Relaxed structures from a DFT study of these cases:
- an O vacancy with added F near the interface of Al2O3 on In-terminated InAs(001)
- an O vacancy near the interface of Al2O3 on In-terminated InAs(001)

They can include metastable forms and reference structures, such as a clean host or a free molecule. Learned potentials proposed many of the starting structures, and made any amorphous part.

A periodic cell (Al62As40H2In48O103), relaxed in r2SCAN:
255
Lattice="12.2171 0 0 0 12.2171 0 -0.1269 -0.2775 28.9809" pbc="T T T"
In 3.289 5.45 0.029
O 10.141 10.04 0.038
In 2.711 0.202 0.338
In 6.305 8.756 0.534
In 11.946 9.031 0.521
In 6.168 3.015 0.63
In 8.942 6.14 0.558
In 9.226 11.856 0.64
As 1.382 4.192 1.448
As 4.435 7.322 1.649
As 1.464 10.589 1.774
As 10.727 1.357 1.899
As 4.416 1.5 1.877
As 7.401 10.616 2.006
As 7.554 4.589 2.141
As 10.625 7.409 2.084
In 2.983 8.962 3.217
In 2.845 3.002 3.35
In 0.061 5.795 3.257
In 9.147 2.929 3.394
In 9.038 9.036 3.421
In 0.011 12.061 3.442
In 5.891 6.039 3.499
In 5.883 12.147 3.466
As 1.483 7.438 4.805
As 7.549 1.407 4.886
As 4.398 4.444 4.946
As 10.7 4.414 4.903
As 4.42 10.482 4.88
As 10.613 10.552 4.908
As 1.464 1.412 4.953
As 7.497 7.537 4.958
In 6.003 2.917 6.421
In 9.084 5.949 6.371
In 12.134 8.953 6.37
In 2.954 12.038 6.441
In 9.057 12.07 6.426
In 12.122 2.884 6.493
In 2.939 6 6.481
In 5.98 9.041 6.479
As 4.494 1.359 7.941
As 7.551 4.442 7.929
As 10.598 7.45 7.929
As 1.403 10.51 7.933
As 10.559 1.373 7.98
As 1.432 4.431 7.981
As 4.481 7.497 8.012
As 7.523 10.564 7.971
In 9.032 8.966 9.445
In 2.953 2.876 9.48
In 9.047 2.923 9.506
In 6.006 5.914 9.504
In 12.106 5.931 9.5
In 2.955 9.056 9.51
In 12.097 12.046 9.472
In 6.01 12.087 9.517
As 1.402 1.366 11.009
As 7.499 1.43 11.043
As 4.499 4.334 11.029
As 1.456 7.455 10.969
As 7.51 7.462 11.005
As 10.564 10.5 10.953
As 4.432 10.629 11.048
As 10.635 4.369 11.056
In 12.158 9.009 12.445
In 9.05 12.06 12.449
In 2.918 5.85 12.497
In 9.079 5.927 12.507
In 5.904 8.979 12.506
In 2.931 -0.04 12.64
In -0.045 2.863 12.65
In 5.876 2.763 12.698
As 10.672 7.475 13.935
As 7.383 10.653 13.94
As 7.55 4.342 14.015
As 4.296 7.481 14.006
As 1.343 10.595 14.022
As 10.656 1.176 14.12
As 1.547 4.34 14.178
H 7.801 7.559 14.267
As 4.283 1.429 14.389
In 6.526 6.532 14.997
In 9.254 9.334 15.142
In 8.745 2.441 15.303
In 0.082 6.059 15.468
In 2.667 9.016 15.594
In 5.723 11.811 15.713
In 12.018 11.821 15.809
O 7.167 1.249 16
In 3.474 3.598 15.993
O 4.559 9.89 16.218
O 11.04 9.983 16.25
O 1.379 7.381 16.472
O 6.701 7.825 16.671
O 11.094 5.358 16.913
Al 5.194 8.581 17.217
O 8.351 9.968 17.215
O 1.269 0.012 17.29
O 9.019 2.663 17.334
O 2.318 2.563 17.508
O 9.622 7.824 17.466
O 4.299 7.14 17.648
Al 7.185 1.289 17.748
O 11.443 1.533 17.685
O 8.157 5.305 17.739
Al 9.759 6.032 17.701
O 1.979 9.586 17.687
Al 7.93 8.337 17.77
Al 10.776 9.212 17.798
O 5.986 -0.006 17.932
Al 0.905 1.594 18.024
Al 4.074 5.498 18.096
Al 1.355 8.021 18.097
O 8.612 0.496 18.479
Al 8.235 3.742 18.454
Al 1.953 11.128 18.467
Al 9.985 1.729 18.632
O 6.701 2.792 18.649
O 5.755 9.525 18.607
Al 8.717 11.008 18.557
O 10.46 10.659 18.804
O 11.968 8.404 18.851
Al 5.119 11.144 18.996
O 2.756 4.769 19.137
O 3.48 11.542 19.064
Al 2.803 2.989 19.156
O 5.431 5.109 19.318
O 2.255 7.319 19.409
O 7.535 7.674 19.362
O 9.938 5.964 19.453
O 1.454 2.022 19.757
O 9.138 2.987 19.8
Al 6.324 6.502 19.916
O 8.067 10.15 19.917
O 0.824 11.477 19.912
Al 5.789 3.448 20.015
O 4.232 2.566 20.131
Al 11.247 11.494 20.148
O 10.631 0.913 20.247
O 11.506 3.426 20.201
O 0.167 6.168 20.345
Al 6.548 9.145 20.269
Al 11.059 5.044 20.44
O 5.238 7.789 20.43
Al 1.88 5.691 20.452
Al 11.646 7.821 20.542
Al 3.497 7.879 20.504
Al 9.021 6.65 20.823
O 5.587 10.722 20.783
O 9.892 8.174 20.961
Al 10.077 2.352 21.243
Al 0.568 2.769 21.217
O 7.418 6.045 21.223
O 2.999 9.395 21.244
Al 1.623 -0.09 21.413
Al 8.959 9.741 21.429
O 6.684 3.585 21.525
O 3.085 6.484 21.514
O 10.638 10.542 21.526
O 5.965 1.072 21.64
O 1.573 4.226 21.617
O 3.374 0.021 21.684
Al 4.243 1.594 21.692
O 10.092 5.543 21.84
O 0.295 8.281 21.963
O 7.374 8.807 21.965
Al 4.128 10.589 21.963
O 1.022 1.325 22.194
O 8.312 11.204 22.302
Al 6.623 11.737 22.259
O 8.823 1.736 22.378
O 11.295 2.769 22.545
Al 1.68 9.314 22.502
O 0.889 10.911 22.473
Al 7.096 2.184 22.575
Al 7.062 5.17 22.729
O 3.878 2.674 22.968
O 5.261 5.176 22.972
Al 4.006 6.421 22.982
Al 11.466 10.762 23.096
O 4.821 7.923 23.211
O 5.416 10.905 23.199
Al 9.015 0.213 23.448
Al 1.412 4.61 23.379
Al 6.531 8.173 23.422
O 10.889 0.199 23.53
O 8.489 4.42 23.49
O 0.039 5.664 23.487
Al -0.025 1.594 23.634
Al 10.347 5.22 23.61
O 3.063 10.362 23.615
O 7.184 0.598 23.771
Al 0.006 7.511 23.808
Al 4.811 3.743 23.921
O 1.79 8.229 23.856
O 2.8 5.576 24.049
O 7.224 6.629 23.983
O 6.412 2.905 24.146
O 11.525 9.388 24.193
O 1.024 3.153 24.292
O 10.394 6.895 24.301
Al 4.297 11.308 24.459
O 8.948 11.342 24.944
O 4.526 0.695 25.04
O 6.596 9.082 25.002
Al 8.342 3.641 25.074
Al 2.697 9.177 25.076
O 0.715 0.877 25.238
O 10.114 4.148 25.23
Al 6.52 1.293 25.322
O 4.532 4.556 25.536
Al 7.511 10.474 25.558
Al 3.389 5.948 25.725
O 0.341 7.536 25.7
Al 7.342 6.428 25.788
O 3.579 7.749 25.797
O 4.237 10.162 25.805
O 8.208 2.022 25.862
Al 1.335 2.468 25.878
Al 12.009 9.301 25.93
Al 10.468 6.975 26.05
O 1.465 10.146 26.029
O 7.291 4.642 26.141
Al 5.216 8.441 26.211
O 6.473 11.752 26.222
O 11.415 10.954 26.423
Al 0.73 11.785 26.439
O 8.764 7.143 26.515
Al 4.13 1.414 26.613
O 5.868 6.874 26.578
Al 9.73 11.207 26.55
O 5.67 2.278 26.662
O 2.805 2.424 26.712
Al 10.922 4.037 26.791
Al 5.692 4.075 26.77
O 0.194 3.132 27.008
O 11.387 5.722 27.03
O 10.748 8.489 26.978
O 8.457 9.997 26.951
O 2.28 5.641 27.058
Al 5.138 10.998 27.134
Al 0.752 6.594 27.171
Al 8.732 1.818 27.585
O 4.07 0.004 27.739
O 9.52 0.247 27.703
O 5.532 9.417 27.746
Al 9.111 8.607 27.807
O 10.06 2.939 27.877
O 0.99 0.387 28.003
H 9.074 5.051 28.07
O 5.03 4.269 28.394
O 0.95 7.571 28.55
O 7.537 1.633 28.808
In 11.94 2.081 28.814
O 8.02 7.758 28.956

A periodic cell (Al62As40H2In48O103, charge +2), relaxed in HSE06:
255
Lattice="12.2171 0 0 0 12.2171 0 -0.1269 -0.2775 28.9809" pbc="T T T"
In 3.267 5.472 0.034
O 10.16 10.034 0.035
In 2.682 0.199 0.336
In 6.31 8.754 0.502
In 6.138 3.031 0.632
In 8.963 6.145 0.552
In 11.944 9.039 0.571
In 9.257 11.833 0.654
As 1.421 4.156 1.472
As 4.489 7.289 1.661
As 1.508 10.558 1.788
As 10.768 1.318 1.911
As 4.444 1.443 1.869
As 7.454 10.558 2.015
As 7.604 4.552 2.119
As 10.663 7.363 2.094
In 0.107 5.746 3.25
In 3.045 8.919 3.204
In 2.9 2.938 3.343
In 9.18 2.882 3.375
In 9.084 8.976 3.424
In 0.062 12.014 3.444
In 5.934 12.096 3.44
In 5.957 5.984 3.49
As 1.574 7.357 4.786
As 7.625 1.319 4.871
As 4.495 4.344 4.927
As 10.769 4.327 4.887
As 4.513 10.402 4.868
As 10.703 10.456 4.901
As 1.552 1.324 4.955
As 7.595 7.435 4.962
In 0.02 8.85 6.34
In 6.087 2.808 6.402
In 9.179 5.84 6.368
In 3.036 5.896 6.431
In 6.086 8.953 6.438
In 3.049 11.936 6.419
In 9.142 11.968 6.383
In -0.025 2.783 6.452
As 4.628 1.203 7.943
As 10.666 1.235 7.945
As 1.549 4.298 7.928
As 7.668 4.288 7.923
As 10.749 7.308 7.915
As 1.532 10.376 7.921
As 7.655 10.432 7.95
As 4.637 7.347 7.951
In 3.062 2.734 9.397
In 9.197 8.838 9.383
In 3.127 8.891 9.414
In -0.008 11.909 9.413
In 9.136 2.726 9.473
In 0.022 5.751 9.468
In 6.15 5.783 9.464
In 6.163 11.928 9.509
As 1.676 7.258 10.889
As 10.698 10.37 10.926
As 1.508 1.248 10.954
As 10.76 4.148 11
As 4.622 4.17 10.96
As 7.754 7.263 10.953
As 4.645 10.36 11.02
As 7.679 1.201 11.094
In 0.129 8.829 12.245
In 3.07 11.966 12.397
In 3.137 5.711 12.454
In 9.258 5.688 12.473
In 6.209 8.739 12.458
In -0.04 2.602 12.629
In 6.063 2.679 12.584
In 9.254 11.857 12.561
As 11.016 7.21 13.749
As 1.54 10.379 13.858
As 7.731 4.13 14.01
As 4.865 6.987 13.973
As 7.647 10.332 14.018
As 1.529 4.267 14.101
As 4.56 1.05 14.173
As 10.902 0.887 14.267
In 3.424 8.941 14.763
H 8.362 7.103 14.953
In 9.447 8.777 15.054
In 8.967 2.246 15.334
In 2.917 2.564 15.456
In 0.08 5.876 15.606
In 7.017 6.055 15.646
In 6.052 11.638 15.726
In 0.157 11.293 15.894
O 7.293 1.137 15.994
O 4.705 9.901 16.099
O 11.003 9.751 16.224
O 6.669 7.805 16.746
O 10.891 5.306 16.871
O 1.289 6.944 17.029
Al 5.156 8.568 17.169
O 1.309 0.303 17.257
O 8.898 2.69 17.344
O 4.078 7.236 17.299
O 2.359 2.802 17.448
O 9.429 7.834 17.404
O 8.531 10.029 17.442
O 8.034 5.315 17.505
O 1.291 9.933 17.477
Al 7.19 1.348 17.747
Al 9.632 6.095 17.666
O 11.406 1.873 17.777
Al 10.401 9.378 17.822
O 6.016 -0.015 17.902
Al 7.769 8.497 17.894
Al 0.852 1.837 18.038
Al 2.725 6.495 18.001
Al 0.969 8.36 18.074
Al 8.11 3.807 18.428
Al 1.836 11.291 18.425
O 5.901 9.517 18.505
O 8.559 0.638 18.624
O 6.618 2.818 18.629
Al 9.944 1.885 18.696
Al 8.691 11.172 18.73
O 10.453 10.887 18.822
O 11.642 8.52 18.904
Al 5.133 11.107 18.93
O 3.458 11.237 18.86
Al 2.797 3.293 19.122
O 2.477 5.072 19.102
O 2.25 7.767 19.212
O 5.537 5.139 19.398
O 9.715 5.981 19.417
O 7.504 7.692 19.471
O 1.438 2.317 19.698
O 9.064 3.141 19.801
O 0.802 11.683 19.91
Al 5.772 3.555 20.034
Al 6.203 6.55 20.021
O 8.009 10.225 20.002
O 4.161 2.738 20.121
Al 11.217 11.647 20.2
O 10.6 1.065 20.302
O 11.425 3.574 20.253
O 0.052 6.306 20.317
O 5.117 7.905 20.341
Al 6.501 9.195 20.337
Al 10.912 5.17 20.418
Al 3.396 8.048 20.53
Al 1.673 5.682 20.633
Al 11.502 7.957 20.61
O 5.492 10.741 20.714
Al 8.857 6.766 20.812
O 9.778 8.255 21.029
Al 0.478 2.857 21.218
Al 9.997 2.483 21.286
O 2.892 9.531 21.271
O 7.299 6.19 21.36
Al 1.576 -0.006 21.453
O 2.914 6.628 21.46
Al 8.89 9.823 21.506
O 10.584 10.632 21.537
O 3.329 0.122 21.569
O 5.91 1.146 21.637
O 6.649 3.65 21.57
Al 4.194 1.706 21.656
O 1.5 4.279 21.7
O 9.99 5.671 21.826
Al 4.067 10.7 21.928
O 0.243 8.375 21.973
O 7.286 8.898 22.021
O 0.963 1.423 22.174
O 8.262 11.293 22.345
Al 6.587 11.848 22.309
O 8.762 1.823 22.41
Al 1.611 9.425 22.547
O 0.812 11.012 22.479
Al 7.033 2.262 22.605
O 11.24 2.849 22.568
Al 6.966 5.22 22.787
Al 3.887 6.487 22.946
O 3.82 2.723 22.972
O 5.139 5.237 22.952
O 4.738 7.975 23.107
Al 11.398 10.845 23.122
O 5.345 10.99 23.156
Al 6.434 8.204 23.443
Al 8.964 0.303 23.491
O 8.44 4.517 23.529
Al 1.309 4.665 23.462
O -0.036 5.744 23.464
O 10.829 0.28 23.553
Al -0.081 1.669 23.646
Al 10.248 5.319 23.604
O 2.998 10.472 23.618
O 7.123 0.682 23.787
Al -0.045 7.586 23.827
Al 4.738 3.805 23.924
O 1.757 8.301 23.852
O 2.717 5.639 24.05
O 7.086 6.667 24.057
O 6.352 2.994 24.16
O 11.498 9.458 24.193
O 0.937 3.202 24.335
O 10.348 6.979 24.306
Al 4.264 11.36 24.465
O 4.493 0.743 25.043
O 6.511 9.139 25.008
O 8.888 11.394 24.96
Al 8.297 3.718 25.112
Al 2.655 9.241 25.084
O 0.661 0.923 25.245
Al 6.468 1.355 25.346
O 10.057 4.236 25.264
O 4.482 4.626 25.538
Al 7.463 10.505 25.582
Al 3.342 6.01 25.724
O 0.328 7.59 25.691
Al 7.27 6.476 25.849
O 3.563 7.802 25.759
O 4.186 10.214 25.808
O 8.163 2.08 25.867
Al 1.272 2.5 25.91
Al 11.971 9.345 25.936
O 1.421 10.195 26.036
Al 10.416 7.001 26.053
O 7.227 4.692 26.182
Al 5.169 8.498 26.247
O 6.427 11.793 26.222
O 11.372 10.998 26.424
Al 0.684 11.828 26.446
O 8.72 7.17 26.525
Al 4.075 1.455 26.609
Al 9.686 11.234 26.558
O 5.611 2.322 26.664
O 2.761 2.473 26.695
O 5.827 6.953 26.672
Al 5.629 4.109 26.779
Al 10.873 4.087 26.822
O 10.707 8.521 26.943
O 0.152 3.183 27.044
O 11.369 5.772 27.025
O 8.423 10.015 26.959
O 2.259 5.71 27.075
Al 5.091 11.054 27.135
Al 0.721 6.654 27.168
Al 8.696 1.84 27.593
O 4.015 0.05 27.732
O 9.464 0.257 27.723
Al 9.102 8.627 27.809
O 5.478 9.482 27.77
O 10.037 2.944 27.889
O 0.968 0.421 28.01
H 9.111 5.084 28.049
O 4.985 4.276 28.409
O 0.923 7.637 28.533
O 7.487 1.671 28.79
In 11.915 2.108 28.826
O 8.039 7.763 28.974

A periodic cell (Al62As40H2In48O103, charge +1, net moment 1 μB), relaxed in HSE06:
255
Lattice="12.2171 0 0 0 12.2171 0 -0.1269 -0.2775 28.9809" pbc="T T T"
In 3.266 5.474 0.034
O 10.159 10.028 0.034
In 2.681 0.196 0.337
In 6.309 8.755 0.503
In 6.137 3.033 0.636
In 8.962 6.142 0.554
In 11.945 9.034 0.573
In 9.261 11.828 0.656
As 1.422 4.157 1.471
As 4.488 7.29 1.661
As 1.508 10.555 1.789
As 10.768 1.317 1.91
As 4.443 1.442 1.868
As 7.454 10.56 2.014
As 7.603 4.552 2.123
As 10.662 7.362 2.094
In 3.047 8.92 3.212
In 2.903 2.94 3.346
In 0.106 5.746 3.257
In 9.18 2.881 3.382
In 9.084 8.977 3.427
In 0.064 12.014 3.448
In 5.935 12.097 3.445
In 5.956 5.985 3.495
As 1.575 7.357 4.787
As 7.624 1.32 4.872
As 4.495 4.344 4.928
As 10.77 4.327 4.89
As 4.515 10.404 4.87
As 10.704 10.458 4.9
As 1.555 1.327 4.952
As 7.595 7.437 4.96
In 0.022 8.853 6.346
In 6.09 2.81 6.414
In 9.177 5.842 6.376
In 3.036 5.896 6.44
In 6.088 8.952 6.446
In 3.053 11.944 6.426
In 9.145 11.97 6.39
In -0.017 2.787 6.459
As 4.629 1.21 7.949
As 10.672 1.239 7.939
As 1.553 4.3 7.934
As 7.668 4.293 7.927
As 10.75 7.311 7.913
As 1.534 10.384 7.916
As 7.656 10.434 7.948
As 4.64 7.344 7.951
In 3.074 2.747 9.422
In 9.197 8.84 9.39
In 3.135 8.901 9.412
In -0.001 11.918 9.421
In 9.154 2.738 9.478
In 0.021 5.755 9.477
In 6.139 5.773 9.484
In 6.167 11.931 9.518
As 1.678 7.274 10.873
As 7.752 7.265 10.949
As 10.702 10.374 10.922
As 1.51 1.252 10.956
As 10.778 4.146 11.01
As 4.628 4.174 10.99
As 4.64 10.368 11.017
As 7.694 1.21 11.076
In 0.127 8.827 12.248
In 3.085 11.995 12.42
In 3.089 5.707 12.469
In 9.261 5.688 12.47
In 6.211 8.752 12.457
In 6.051 2.618 12.61
In 9.255 11.865 12.558
In 0.009 2.622 12.672
As 11.011 7.21 13.75
As 1.537 10.387 13.85
As 7.729 4.128 13.989
As 4.853 7 13.954
As 7.642 10.349 14.014
As 1.586 4.248 14.121
As 4.499 1.113 14.181
As 10.902 0.893 14.261
In 3.422 8.956 14.763
H 8.34 7.111 14.956
In 9.443 8.785 15.035
In 8.969 2.257 15.327
In 0.104 5.84 15.576
In 6.985 6.042 15.63
In 3.439 3.101 15.653
In 5.997 11.701 15.661
In 0.158 11.307 15.885
O 7.3 1.144 15.988
O 4.707 9.914 16.094
O 11.005 9.757 16.218
O 6.659 7.795 16.748
O 10.895 5.301 16.841
O 1.293 6.914 17.028
Al 5.157 8.583 17.164
O 1.26 0.259 17.294
O 8.899 2.693 17.341
O 4.074 7.26 17.322
O 9.44 7.819 17.397
O 8.534 10.008 17.442
O 2.35 2.794 17.48
O 8.03 5.311 17.502
O 1.315 9.896 17.481
Al 9.638 6.078 17.645
Al 7.183 1.343 17.738
O 11.411 1.896 17.78
Al 10.406 9.37 17.812
O 5.999 -0.004 17.89
Al 7.785 8.469 17.875
Al 0.867 1.838 18.002
Al 2.733 6.467 17.993
Al 0.973 8.329 18.067
Al 8.105 3.803 18.424
Al 1.823 11.262 18.438
O 5.886 9.523 18.512
O 8.559 0.631 18.609
O 6.619 2.812 18.636
Al 9.945 1.883 18.685
Al 8.688 11.164 18.717
O 10.449 10.874 18.822
O 11.644 8.508 18.897
Al 5.123 11.116 18.915
O 3.445 11.231 18.889
Al 2.78 3.274 19.133
O 2.481 5.061 19.117
O 2.237 7.73 19.222
O 5.533 5.139 19.405
O 9.719 5.975 19.405
O 7.506 7.693 19.465
O 1.426 2.287 19.716
O 9.06 3.136 19.8
O 0.793 11.645 19.933
Al 5.765 3.551 20.031
Al 6.201 6.552 20.014
O 8.005 10.233 20.001
O 4.155 2.736 20.137
Al 11.211 11.64 20.195
O 10.595 1.058 20.3
O 11.415 3.568 20.268
O 0.048 6.299 20.324
Al 6.497 9.202 20.322
Al 10.908 5.165 20.414
O 5.118 7.906 20.351
Al 3.393 8.038 20.521
Al 1.676 5.682 20.629
Al 11.502 7.952 20.602
O 5.497 10.755 20.715
Al 8.854 6.765 20.793
O 9.776 8.253 21.021
Al 0.479 2.845 21.214
Al 9.996 2.479 21.279
O 2.894 9.519 21.273
O 7.299 6.189 21.352
Al 1.566 -0.01 21.457
O 2.914 6.625 21.468
Al 8.887 9.821 21.498
O 10.579 10.629 21.54
O 3.32 0.12 21.582
O 5.903 1.143 21.639
O 6.645 3.646 21.571
Al 4.187 1.704 21.66
O 1.496 4.276 21.7
O 9.983 5.671 21.82
Al 4.065 10.7 21.915
O 0.236 8.373 21.973
O 7.281 8.897 22.014
O 0.955 1.417 22.187
O 8.256 11.286 22.346
Al 6.579 11.835 22.291
O 8.757 1.817 22.406
Al 1.61 9.42 22.545
O 0.812 11.008 22.497
Al 7.029 2.253 22.6
O 11.229 2.845 22.577
Al 6.968 5.213 22.774
Al 3.889 6.48 22.947
O 3.819 2.715 22.984
O 5.142 5.232 22.955
O 4.738 7.966 23.129
Al 11.393 10.84 23.122
O 5.34 10.982 23.151
Al 6.436 8.2 23.437
Al 8.957 0.297 23.485
O 8.439 4.512 23.524
Al 1.306 4.66 23.457
O -0.04 5.74 23.464
O 10.822 0.274 23.558
Al -0.092 1.666 23.648
Al 10.244 5.313 23.595
O 2.994 10.461 23.622
O 7.117 0.674 23.784
Al -0.052 7.582 23.821
Al 4.741 3.801 23.924
O 1.747 8.297 23.855
O 7.092 6.664 24.049
O 2.715 5.635 24.051
O 6.355 2.989 24.162
O 11.487 9.453 24.196
O 0.934 3.202 24.339
O 10.342 6.973 24.302
Al 4.261 11.351 24.459
O 4.491 0.732 25.044
O 6.512 9.135 25.004
O 8.885 11.391 24.96
Al 8.292 3.71 25.106
Al 2.651 9.237 25.081
O 0.651 0.921 25.25
Al 6.467 1.348 25.342
O 10.051 4.23 25.264
O 4.48 4.621 25.539
Al 7.461 10.501 25.579
Al 3.34 6.007 25.722
O 0.319 7.583 25.689
Al 7.27 6.471 25.84
O 3.554 7.799 25.765
O 4.187 10.208 25.806
O 8.161 2.074 25.866
Al 1.269 2.497 25.91
Al 11.966 9.339 25.935
Al 10.415 6.995 26.049
O 1.417 10.191 26.037
O 7.225 4.687 26.179
Al 5.166 8.494 26.239
O 6.428 11.788 26.225
O 11.368 10.992 26.429
Al 0.68 11.824 26.448
O 8.719 7.163 26.523
Al 4.074 1.447 26.607
Al 9.682 11.231 26.556
O 5.608 2.316 26.66
O 2.758 2.463 26.695
O 5.824 6.947 26.659
Al 5.628 4.104 26.777
Al 10.87 4.081 26.819
O 10.704 8.514 26.943
O 0.151 3.181 27.046
O 11.366 5.765 27.024
O 8.422 10.009 26.956
O 2.256 5.705 27.073
Al 5.09 11.048 27.133
Al 0.718 6.648 27.165
Al 8.693 1.837 27.591
O 4.015 0.043 27.731
O 9.457 0.252 27.723
Al 9.1 8.621 27.807
O 5.478 9.475 27.766
O 10.036 2.939 27.887
O 0.965 0.416 28.012
H 9.11 5.079 28.053
O 4.984 4.274 28.407
O 0.92 7.632 28.53
O 7.483 1.677 28.786
In 11.918 2.109 28.83
O 8.035 7.758 28.971
